Computed values

HSE06 gives Ta8W (100) [I4/mmm, #139] (9.8 Å film) a theoretical bandgap of 0.00 eV.